Calculated properties

r2SCAN+rVV10 gives MgIn2Te2I2 [P3m1] a total magnetic moment per atom of 0.00 μB per atom. r2SCAN+U gives NiAl2O4 [Imma] a total magnetic moment per atom of 0.00 μB per atom. r2SCAN+rVV10 predicts that Rb2SbBrCl4 [I4mm] has a total magnetic moment per atom of 0.00 μB per atom. r2SCAN gives ScTiNi2Ga2 [P63/mmc] a total magnetic moment per atom of 0.00 μB per atom. HSE06 gives tetragonal sodium titanium nitride Na2TiN2 [P4_2/mcm, No. 132] a total magnetic moment per atom of 0.00 μB per atom. r2SCAN+rVV10 predicts that α-K2Hg3Sn2S8 has a total magnetic moment per atom of 0.00 μB per atom. r2SCAN predicts that cubic Zr-Tl compound ZrTl3 [Pm-3m, No. 221] has a total magnetic moment per atom of 0.00 μB per atom. r2SCAN predicts that tetragonal Sc-Mn-Pd compound ScMnPd2 [P4_2/mmc, No. 131] has a total magnetic moment per atom of 0.00 μB per atom. r2SCAN+D4 predicts that monoclinic AuSbCl7 [C2, No. 5] has a total magnetic moment per atom of 0.00 μB per atom. optB86b-vdW gives tetragonal lead gold sulfide PbAu2S2 [I4_1/amd, No. 141] a total magnetic moment per atom of 0.00 μB per atom. r2SCAN+rVV10 predicts that orthorhombic barium lead bromide BaPbBr4 [Pmc2_1, No. 26] has a total magnetic moment per atom of 0.00 μB per atom. PBE predicts that hexagonal elemental lithium [P6/mmm, No. 191] has a total magnetic moment per atom of 0.00 μB per atom.